Computed values

Compound; Symmetry; Case; Method; Result
Y2WO6; P212121; (010) surface, ending in Y over O; r²SCAN; "filled surface-state level above Ev 0.23 eV; empty surface state depth below EC 0.10 eV; mean in-plane tensile surface stress -2.6 N/m"
sodium hexahydroaluminate; P2₁/c, no. 14; (10-1) slab, top layer H, then H; r²SCAN; "filled surface-state level above Ev 0.22 eV; empty surface state depth below EC 0.40 eV; mean in-plane tensile surface stress 0.2 N/m"
rubidium chlorochromate; P2₁/c, no. 14; (100) slab, top layer O, then Rb; r²SCAN; "filled surface-state level above Ev 0.29 eV; mean in-plane tensile surface stress 0.0 N/m"
disodium calcium diphosphate; P-1, no. 2; (001) slab, top layer NaO, then O; r²SCAN; "filled surface-state level above Ev 0.46 eV; empty surface state depth below EC 0.10 eV; mean in-plane tensile surface stress 0.2 N/m"